Simulation summary

MVS run on CoAgSeS in Cm finished: hole effective mass (harmonic mean over directions) = 1.658 m_e
SCAN+rVV10 run on Ca2PH in P-3m1 (remark: doubtful) finished: hole effective mass (harmonic mean over directions) = 0.994 m_e
WC run on Zn3HgS2Se2 in Amm2 finished: hole effective mass (harmonic mean over directions) = 0.168 m_e
r²SCAN run on Ag2ZnSiS4 in I-4 finished: hole effective mass (harmonic mean over directions) = 0.953 m_e
HLE16 run on Al2Ga3InN6 in P-4m2 (remark: doubtful) finished: hole effective mass (harmonic mean over directions) = 0.733 m_e
optB88-vdW run on Ga2Se2S in Cm (remark: doubtful) finished: hole effective mass (harmonic mean over directions) = 0.838 m_e
PBEsol run on AlGa2PO7 in Cm (remark: doubtful) finished: hole effective mass (harmonic mean over directions) = 2.634 m_e
mBJ run on Zn2Hg2MgS5 in R3m finished: hole effective mass (harmonic mean over directions) = 0.623 m_e